RPBE predicts that As diffusion along the Σ11 (113)[1-10] symmetric tilt grain boundary in fcc Rh (remark: the same calculation in r2SCAN missed its lab check) has an energy barrier for migration along [1-10] of the pair formed by As on a Rh site and a Rh vacancy of 1.14 eV, an energy barrier for migration along [33-2] of the pair formed by As on a Rh site and a Rh vacancy of 1.44 eV, a migration energy of the As interstitial or interstitialcy along [1-10] of 1.87 eV and a migration energy of the As interstitial or interstitialcy along [33-2] of 1.94 eV. DFT-PBEsol predicts that As diffusion along the coincidence interface between Rh (111) and the Al-terminated (0001) face of α-Al2O3 (coincidence-site match of 3:1 surface cells, θ = 30°, Al2O3 strain -2.2%, -2.2%) (remark: the same calculation in r2SCAN missed its lab check; an idealized interface; the cell's two interfaces act on each other across the thin layer) has an energy barrier for migration along [-101] of the pair formed by As on a Rh site and a Rh vacancy of 1.55 eV and an energy barrier for migration along [1-21] of the pair formed by As on a Rh site and a Rh vacancy of 1.55 eV.